First-principles data

## a-InGaZnO4 (cooling rate 3 K/ps), In atom (bonded to 4 O; to 5 O without the defect; 3.42 Å from the defect) at an O vacancy holding two H (charge 0; as two H on metals; the missing O was bonded to 1 In, 1 Ga and 2 Zn; nearest metals Ga at 1.9 Å, Zn at 2.2 Å, In at 2.4 Å, Zn at 2.5 Å and Ga at 3.5 Å)
HSE06 on r²SCAN geometries results
remark: such values missed their lab check, which had only other elements; a learned potential made the glass
C_Q (e²qQ/h) of ¹¹⁵In: 190 MHz